DFT results

When Fm-3m PbSe(110) on P21/c SrNb2O6(010) is calculated with r2SCAN+rVV10 with HSE06 band edges (remark: this method missed its lab check), the conduction band offset (film relative to the substrate) is -0.84 eV.
We ran r2SCAN+rVV10 on the titanium nitride (001)–niobium disilicide (0001) interface and found that its equilibrium wetting angle θeq is 54 °.
When Ni8Pt2Sb (space group C2/m) is calculated with r2SCAN + SOC, the orbital moment of Pt with magnetisation in the [1 0 0.54] direction is 0.078 μB and the orbital moment of Pt with magnetisation in the [0.02 0 1] direction is 0.081 μB.
When Ag2OsSc8 (space group C2/m) is calculated with r2SCAN, the EFG Vzz (Os) is -18.7 ×10²¹ V/m², the asymmetry parameter of the electric field gradient at Os is 0.57, the magnitude of the Os quadrupole coupling constant is 389 MHz and the highest pure quadrupole resonance frequency of osmium is 205 MHz.
When a bilayer with lead iodide on top of phosphorene is calculated with r2SCAN+rVV10, the interface dipole energy is -0.077 eV.
When Pt2MgBa3O9 (space group P6_3/mmc) is calculated with HSE06, the theoretical electronic band gap is 0.43 eV.
When AuSbTe (space group P3m1) is calculated with r2SCAN+rVV10, the EFG Vzz (Au) is 1.25 ×10²¹ V/m², the asymmetry parameter of the electric field gradient at Au is 0.00, the magnitude of the Au quadrupole coupling constant is 16.5 MHz and the highest pure quadrupole resonance frequency of gold is 8.27 MHz.
When Al2AuCu (space group Pmm2) is calculated with r2SCAN, the magnitude of the Au quadrupole coupling constant is 195 MHz and the highest pure quadrupole resonance frequency of gold is 101 MHz.
We ran HSE06 + SOC on free holes in BaLiGe2 (space group Pnma) and found that its Seebeck coefficient S at T = 600 K and doping concentration 1e+18 cm⁻³ is 2 μV K⁻¹, its Seebeck coefficient S at T = 600 K and doping concentration 1e+19 cm⁻³ is 2 μV K⁻¹ and its Seebeck coefficient S at T = 600 K and doping concentration 1e+20 cm⁻³ is 2 μV K⁻¹.
We ran HSE06 + SOC on electrons in NaScSi2O6 (space group C2/c) (remark: The electrons are so heavy that they may hop rather than move in bands, which the calculation assumes) and found that its Seebeck coefficient S at T = 300 K and doping concentration 1e+18 cm⁻³ is -751 μV K⁻¹, its Seebeck coefficient S at T = 300 K and doping concentration 1e+19 cm⁻³ is -553 μV K⁻¹, its Seebeck coefficient S at T = 300 K and doping concentration 1e+20 cm⁻³ is -356 μV K⁻¹ and its Seebeck coefficient S at T = 300 K and doping concentration 1e+21 cm⁻³ is -171 μV K⁻¹.
When Cl_O in strontium gallate (space group P2_1) (2a site at x = 0.34, y = 0.49, z = 0.35, growth conditions giving the lowest defect formation energy) is calculated with r2SCAN with HSE06 band edges, the formation energy ΔEf with the Fermi level at the center of the bandgap is 0.67 eV.
When V_La^0 in PtLaCaGe2 (space group C2/m) (La-rich growth conditions) is calculated with r2SCAN (remark: ends as Ca on La's site, 4.4 Å from a vacancy of Ca), the Δμ_tot is 0.0 μB.
We ran HSE06 + SOC on the Al0.5625Ga0.4375As0.3125Sb0.6875/gallium antimonide interface on a (001) GaSb substrate and found that its conduction band offset (second layer relative to the first layer) is -0.254 eV.
We ran r2SCAN on Sn4AuPd3Y2 (space group P-4m2) and found that its EFG Vzz (Au) is -3.94 ×10²¹ V/m², its asymmetry parameter of the electric field gradient at Au is 0.00, its magnitude of the Au quadrupole coupling constant is 52.2 MHz and its highest pure quadrupole resonance frequency of gold is 26.1 MHz.
We ran r2SCAN + SOC on VFePd2 (space group P4/mmm) and found that its orbital magnetic moment of iron with spins along c is 0.056 μB, its local orbital moment on Fe for spin quantisation along the a axis is 0.053 μB and its local orbital moment on Pd for spin quantisation along the a axis is 0.017 μB.
When V_Se in HgCu2GeSe2S2 (space group C2) is calculated with HSE06, the acceptor ionization energy (0/-) is 0.66 eV and the acceptor level (0/-) below Ec is 0.10 eV.